DFT results

| crystal | space group | system | theory | average lateral strain [%] |
|---|---|---|---|---|
| 36H-carborundum | - | under uniaxial strain of +1.5% in the [0001] direction | HSE06 hybrid DFT | -0.127 |
| trigonal silicon(IV) selenide | P3̄m1 | under uniaxial strain of -1% in the [112̄0] direction | HSE06+D3 | 0.238 |
| TiMoTaC3 | P3m1 | -2% uniaxial strain along [0001] | r2SCAN meta-GGA | 0.536 |
| LaPtPb2Si | I4mm | -1.2% uniaxial strain along [110] | r2SCAN meta-GGA | 0.409 |